When the reaction Al(dmap)(CH3)* → Al(CH3)* + dmap* on Al-terminated Ni2Al3(10-11) (dmap: 1-dimethylamino-2-propoxide) is calculated with rev-vdW-DF2 (remark: this method missed its lab check; DFT didn't follow the whole path), the ETS − EIS, with the adsorbed reactant as initial state is 0.94 eV. When the intermediate of the aqueous SiH₂(GeH₃)-GeH₃ + HF₂⁻ reaction (Si–Ge cleavage, SiGe cluster model) (1 further explicit water, etchant at 1 mol/L, associative path; at this point: adduct) is calculated with B3LYP-D4/C-PCM, the Si-Ge bond distance (bond to the leaving group) is 2.540 Å, the d(Si–F) of the new bond is 1.862 Å and the new bond–leaving group bond angle is 177 °. When Si on Y's site next to a vacancy of Y in cubic Y2O3 [Ia-3] (charge -2, on the Y site with 6 O at 2.25 to 2.33 Å, atom: O with 1 Si at 1.64 Å and 2 Y at 2.43 to 2.46 Å, 1.6 Å from the defect) is calculated with r2SCAN ΔSCF (remark: such values missed their lab check), the change in oxygen 1s binding energy from its perfect-crystal value is 0.00 eV, the initial-state O 1s binding-energy shift with respect to the pristine crystal is -0.50 eV and the ΔEB(O 1s) due to final-state effects (vs. the pristine host) is 0.50 eV. When an O atom (bonded to 2 Al at 1.71 to 1.77 Å with an angle of 111°; 4.7 Å from the defect's centre; 3.1 Å into the amorphous Al2O3 from the interface at the Si face (0001) of 4H-SiC) at interstitial H (charge -1; 2.9 Å into the amorphous Al2O3 from the interface at the Si face (0001) of 4H-SiC) in a stack of heterostructure of Al₂O₃ on 4H-SiC with (0001) substrate orientation is calculated with hybrid DFT (HSE06) (remark: one small model of the interface; includes a wider rearrangement of the stack), the q_O (IAO, ground state) is -0.94 e. When an O atom (bonded to C and Si, and to Cu of the surface) of intact adsorbed Si(OEt)4 on bare Cu(111) (coverage 0.67 per nm²) is calculated with r2SCAN+rVV10, the bond length d(O-C) is 1.45 Å, the bond length d(O-Si) is 1.63 Å, the adsorbate–surface O–Cu bond length is 2.35 Å and the z coordinate relative to the highest non-hydrogen atom of the slab without adsorbate is 2.4 Å. When the reaction Ir(MeCp)(cod)* → Ir(cyclo[C(CH2)CHCHCHCH])(cod)* + H* on Ir(111) precovered with 3.7 NH per nm² (1.61 nm² cell, cod: 1,5-cyclooctadiene) is calculated with optB88-vdW//rev-vdW-DF2 (remark: the same calculation in rev-vdW-DF2 missed its lab check on clean surfaces' barriers; the layer has a lower arrangement that the search missed; the search may have missed a lower arrangement of the layer), the ETS − EIS, with the adsorbed reactant as initial state is 1.30 eV. We ran r2SCAN+rVV10 on a single cobalt adatom on Mo(110) whose surface layer is a quarter Ru (remark: not checked against measurements; functionals disagree on its spin; the added element's arrangement is assumed) and found that its minimum activation energy for surface diffusion by hopping is 0.583 eV. When an O atom (bonded to 1 In and 2 Zn; 2.98 Å from the defect) at interstitial H (charge -1; as H on metal; nearest metals Zn at 1.8 Å, In at 1.9 Å, In at 2.3 Å, Zn at 2.8 Å and Zn at 3.2 Å) in amorphous In-Zn-O with In:Zn = 1:2 is calculated with DFT (r2SCAN) (remark: not checked against measurements; a learned potential made the glass; usually not the lowest form at this charge; includes a lasting rearrangement of the glass; without the cell's charged background, about 0.2 eV higher per unit of positive charge; with the core hole its sign may differ), the initial-state O 1s core-level shift (CLS) from the mean O binding energy in the defect-free film is -0.20 eV and the initial-state O 1s core-level binding energy shift relative to the same atom in the defect-free structure is 0.16 eV. When the nearest metal to an H on metal at an O vacancy holding one H (charge -1; with two electrons trapped on metals) in a-InGaZnO (In:Ga:Zn = 3:1:2) is calculated with LAK on r2SCAN geometries (remark: such values missed their lab check, which had only other elements; a learned potential made the glass; most sites may ionize in a larger cell; some sites aren't minima in HSE06; some sites include a lasting rearrangement of the glass; most sites are probably less stable than at charge +1), the 7-site mean of the magnitude of C_Q = eQV_zz/h for In-115 where the atom in question is In is 233 MHz, the lowest absolute value of C_Q(¹¹⁵In) across 7 sites occupied by indium is 133 MHz, the ¹¹⁵In nuclear quadrupole coupling constant C_Q (absolute value, maximum over 7 indium sites) is 351 MHz, the SD (1σ) of abs(C_Q) for ¹¹⁵In over 7 In sites is 79 MHz, the mean absolute value of C_Q(In-115) over the 4 sites bonded to 4 O plus 1 H is 228 MHz and the mean absolute value of C_Q(In-115) over the 3 sites bonded to 5 O plus 1 H is 240 MHz. We ran harmonic transition-state theory on r2SCAN+rVV10//rev-vdW-DF2 on CH₃CH₂OH* → CH₂CH₂OH* + H*, Ru(0001), 1.9 chd nm⁻² precoverage (1.59 nm² cell, chd: 1,3-cyclohexadiene) (remark: the same calculation in rev-vdW-DF2 missed its lab check on clean surfaces' barriers) and found that its log10(k1/s⁻¹), forward step, T = 200 °C is 5.8, its log10(k1/s⁻¹), forward step, T = 300 °C is 6.9, its log10(k1/s⁻¹), forward step, T = 400 °C is 7.7 and its log10 of the reverse rate coefficient in s⁻¹ per surface site at 300 °C, for unit coverages of the reacting species is 4.3. We ran hybrid DFT (HSE06) on the (Oᵢ + Zr_Hf) complex in baddeleyite-type hafnium dioxide (charge -1, spin 1/2, about C1 symmetry, nucleus: Hf with 8 O at 2.06 to 2.31 Å, 2.1 Å from the atom with the most spin) (remark: this charge is never the stable one) and found that its spin-up minus spin-down electron count in the atom's Voronoi cell is -0.015 electrons, its atomic s spin population ρs (PAW sphere) is -0.001 electrons, its p-orbital spin population in the atom's PAW sphere is -0.001 electrons and its integrated d spin density inside the atomic PAW sphere is -0.016 electrons. When a surface Al atom (bonded to 6 Al, and to N of the adsorbate; 0.6 Å above the adsorbate-free surface's top heavy atom; one of 2 alike) beside intact adsorbed ZrCp(NMe2)3 on adsorbate-free Al (111) facet (areal coverage of 0.91 per square nanometer) is calculated with r2SCAN ΔSCF on r2SCAN+rVV10 geometries (remark: its lab check passed, but had no case like this; partly dissociated, with a bond stretched by over 18%), the Al 2p3/2 BE (vs. EF, one-point calibration to experiment) is 72.92 eV, the Al 2p3/2 core-level shift with respect to the substrate line is 0.27 eV, the initial-state Al 2p3/2 chemical shift referenced to the substrate signal is 0.22 eV and the relaxation contribution to the Al 2p3/2 chemical shift with respect to the substrate peak is 0.05 eV. We ran LDA + Kubo-Greenwood on PBEsol geometries on randomly distributed substitutional Cl on Al sites in scandium trialuminide [Pm3̄m] (Al-site fraction 4%, overall site fraction 2.9/100, no phonons, direction-averaged) and found that its residual resistivity ρ0 is 48.7 micro-ohm cm and its concentration-normalised residual resistivity of the defects is 17 μΩ cm per % of sites. When the etch step (*O)3Si(OH) + HF(g) + NH3(g) → (*O)2SiF(OH) + *OH + NH3(g) (HF breaking the Si-O back bond, with NH3 as the proton's relay) on amorphous SiO₂ slab with an areal density of 4.1 OH per nm² (one Si at the site coordinated before the step to O at 1.59, 1.61, 1.64 and 1.65 Å, 1.45 nm² simulation cell) is calculated with transition-state theory on ωB97M-V//r2SCAN+rVV10 with a CCSD(T) cluster correction (remark: r2SCAN+rVV10 missed its lab check on barriers; one patch of a glass that a learned potential made; one site of one small amorphous model; the surface is metastable, as it has a lower form), the log10 of the rate coefficient in s⁻¹ for crossing the activation barrier from the adsorbed state, 25 °C is -1.0, the log10 of the rate coefficient in s⁻¹ for crossing the activation barrier from the adsorbed state, 250 °C is 4.8 and the log10 of the rate coefficient in s⁻¹ for crossing the activation barrier from the adsorbed state, 600 °C is 7.8. When the gas-phase oxygen transfer IrH(PF3)3 + N2O → IrH(O)(PF3)3 + N2 is calculated with ωB97X-D3(BJ), the entropy of activation at 298 K and 1 bar (singlet pathway, from separated reactants) is -145.8 J/(mol K) and the ΔZPE‡ (singlet, relative to separated reactants) is -4.9 kJ mol⁻¹. We ran PBEsol on HSE06 geometries on the (v_Ge + C_Ge) complex in diamond-cubic germanium [Fd3̄m] (at the measured lattice, charge -3, spin 1/2, about Cs symmetry, nucleus: Ge with 4 Ge at 2.45 to 2.46 Å, 5.81 Å from the atom with the most spin) (remark: the isotropic part lacks core polarization) and found that its isotropic ⁷³Ge hyperfine constant is -2.81 MHz and its ⁷³Ge anisotropic hf coupling A_aniso (A∥ = A_iso + 2A_aniso) is -0.57 MHz. We ran LC-ωPBE-D3(BJ)/SMD//B3LYP-D4 on the aqueous cleavage of the Si-N bond of Si(SiH3)3-NHSiH3 (a cluster model of silicon-rich nitride) by acid hydrolysis with H3O⁺ (3 further explicit waters, etchant at 1 mol/L, associative path) (remark: this method missed its lab check; in ωB97M-V/SMD it lies below a neighboring minimum, so is no barrier from that side) and found that its Gibbs free energy ΔG at 25 °C of the second transition state, in which the Si–N bond breaks and H is transferred, referenced to infinitely separated reactants is 29.6 kJ mol⁻¹. When a lone Zr ad-atom on Pd(100) is calculated with DFT-PBEsol (remark: the same calculation in r2SCAN+rVV10 missed its lab check on barriers), the minimum activation energy for surface diffusion by hopping is 1.263 eV and the exchange diffusion barrier with a surface atom is 0.591 eV. We ran r2SCAN ΔSCF on the (v_O + Mg_Ti) complex in rutile titanium(IV) oxide [P4₂/mnm] (charge 0, atom: Ti with 5 O at 1.77 to 1.93 Å, 2.3 Å from the defect) (remark: such values missed their lab check, which had only other elements) and found that its change in titanium 2p binding energy from its perfect-crystal value is -0.31 eV, its initial-state Ti 2p binding-energy shift with respect to the pristine crystal is -0.47 eV and its ΔEB(Ti 2p) due to final-state effects (vs. the pristine host) is 0.16 eV. When Br-doped wurtzite CdSe (P6₃mc) with 6.25% of the Se sites replaced by Br (1.1×10²¹ cm⁻³) (periodic doping, neutral charge state, lattice vectors held at pristine r2SCAN+rVV10 values, SOC off) is calculated with LAK on r2SCAN geometries (remark: not checked against measurements), the shift of the valence band maximum on doping, referenced to the host atomic cores is -0.052 eV, the valence-band-edge spectral weight after doping is 87 %, the Br-projected weight of the valence-band edge is 0.4 %, the doping-induced conduction band edge shift (aligned at the host cores) is -0.116 eV, the fraction of spectral weight preserved at the conduction band edge is 99 % and the percentage contribution of bromine to the conduction band minimum (CBM) is 2.0 %. When a Ga atom (bonded to 4 O; 3.49 Å from the defect) at interstitial H (charge -1; as H on metal; nearest metals Ga at 1.6 Å, Ga at 2.9 Å, In at 3.0 Å, Zn at 3.5 Å and Ga at 3.5 Å) in a-InGaZnO (In:Ga:Zn = 3:2:1) is calculated with DFT (r2SCAN) (remark: not checked against measurements; a learned potential made the glass; usually not the lowest form at this charge; without the cell's charged background, about 0.2 eV higher per unit of positive charge; with the core hole its sign may differ), the initial-state Ga 1s core-level shift (CLS) from the mean Ga binding energy in the defect-free film is -0.10 eV and the initial-state Ga 1s core-level binding energy shift relative to the same atom in the defect-free structure is -0.10 eV. We ran B3LYP-D4/C-PCM with no outer waters on the [Ce(C₇H₅O₂)(H₂O)₇]²⁺ complex in water (capped square antiprismatic, doublet, ligand bound by 2 carboxyl O; ligand, in any protonation state: benzoate) and found that its highest harmonic vibrational frequency is 3842 cm⁻¹. We ran DFT (r2SCAN) on tantalum trialuminide [I4/mmm] (D0₂₂ lattice strained normal to the (001) plane, in-plane lattice parameters held fixed) and found that its small-strain longitudinal modulus is 303 GPa. When Re_Al in α-aluminium oxide (spin-polarized, total moment 1 μB at charge state -1 and 0 μB at charge state -2) is calculated with HISS (remark: such barriers missed their lab check, and real ones can be far lower), the Eb,n (classical, CC diagram, q = -1 before capture) is 0.01 eV and the Eb (Marcus), electron capture, q = -1 is 0.01 eV.